Simulation summary

Q: What does AM05 give for a neutral vacancy on the carbon sublattice (next to 4 Si) in PbSi2C3 in P63mc (36-atom host supercell, chemical potentials taken from the elemental phases) (remark: doubtful: it includes the strain energy of another functional's geometry)?
A: The formation energy is 3.23 eV.

Q: What does SevenNet-l3i5 (machine-learned potential) give for a neutral O vacancy (site 8 of 8) in HfTi3O8 in Pm (24-atom cell, from the pure elements)?
A: The formation energy is 6.14 eV.